Relaxed structures from a DFT study of the aqueous cleavage of the Si-N bond of Si(SiH3)3-NHSiH3 (a cluster model of silicon-rich nitride) by acid hydrolysis with H3O⁺; 3 further explicit waters

They can include metastable forms and fragments. Learned potentials proposed many of the starting structures.

The reactants' complex (22 H, 1 N, 4 O and 5 Si atoms, charge +1, singlet), relaxed in B3LYP-D4 in a continuum of water:
32
pbc="F F F"
Si 0.217 3.204 0.964
Si 0.908 0.971 0.709
Si 1.6 0.565 -1.5
Si 2.596 0.352 2.223
N -0.559 -0.113 1.025
Si -1.362 -0.118 2.652
O -0.369 -3.065 -2.156
O -1.709 -0.821 -3.123
O -2.463 0.575 -0.856
O 0.231 -2.686 0.469
H -0.032 3.535 2.389
H -1.021 3.431 0.176
H 1.309 4.063 0.439
H 1.958 -0.863 -1.681
H 2.796 1.412 -1.742
H 0.531 0.938 -2.46
H 3.846 1.022 1.783
H 2.265 0.779 3.606
H 2.777 -1.121 2.188
H -1.294 0.126 0.295
H -1.811 1.265 2.902
H -2.487 -1.068 2.565
H -0.337 -0.547 3.623
H 0.421 -3.18 -2.706
H 0.061 -2.837 -0.497
H -0.822 -2.272 -2.526
H -2.439 -1.057 -3.719
H -1.114 -0.273 -3.661
H -2.395 1.523 -1.048
H -2.226 0.122 -1.7
H -0.269 -1.113 0.799
H 1.193 -2.75 0.573

The products' complex (22 H, 1 N, 4 O and 5 Si atoms, charge +1, singlet), relaxed in B3LYP-D4 in a continuum of water:
32
pbc="F F F"
Si 0.045 1.2 -3.422
Si 1.169 0.429 -1.508
Si 3.448 1.012 -1.587
Si 0.967 -1.917 -1.393
N -2.263 0.608 0.398
Si -2.815 1.713 1.738
O 1.21 0.597 2.242
O 0.42 -2.036 2.556
O 0.402 1.157 -0.208
O -2.061 -2.005 1.311
H -1.402 0.866 -3.335
H 0.18 2.674 -3.564
H 0.613 0.55 -4.633
H 4.157 0.541 -0.366
H 4.08 0.378 -2.774
H 3.619 2.487 -1.688
H 1.596 -2.532 -2.592
H -0.463 -2.325 -1.347
H 1.644 -2.458 -0.183
H -2.872 0.638 -0.43
H -4.166 1.262 2.121
H -2.809 3.078 1.179
H -1.827 1.536 2.817
H 0.7 1.13 2.871
H -2.215 -0.402 0.712
H 0.932 -0.335 2.412
H 0.744 0.964 0.717
H 0.393 -2.363 3.47
H 1.054 -2.616 2.102
H -1.291 0.852 0.077
H -2.009 -2.614 0.558
H -1.179 -2.067 1.748

An intermediate (22 H, 1 N, 4 O and 5 Si atoms, charge +1, singlet), relaxed in B3LYP-D4 in a continuum of water:
32
pbc="F F F"
Si 1.485 2.138 -0.437
Si -0.379 0.737 -0.143
Si -0.656 -0.434 1.876
Si -1.74 0.234 -1.991
N -1.619 2.329 0.484
Si -1.878 3.703 -0.663
O 0.832 -0.789 -0.804
O 1.785 -3.884 1.156
O -0.028 -3.277 -0.862
O 3.013 -1.479 0.499
H 1.883 2.173 -1.868
H 1.179 3.523 0.009
H 2.627 1.622 0.361
H -1.512 0.311 2.837
H 0.672 -0.667 2.498
H -1.283 -1.753 1.601
H -1.001 0.478 -3.255
H -2.136 -1.197 -1.941
H -2.97 1.069 -1.986
H -1.231 2.682 1.368
H -1.378 4.933 -0.019
H -1.106 3.396 -1.887
H -3.323 3.78 -0.957
H -2.525 1.922 0.749
H 1.696 -0.956 -0.312
H 0.427 -1.708 -0.887
H 1.41 -3.925 2.051
H 2.308 -4.697 1.066
H -0.939 -3.369 -0.542
H 0.54 -3.606 -0.126
H 2.675 -2.344 0.832
H 3.172 -0.944 1.292
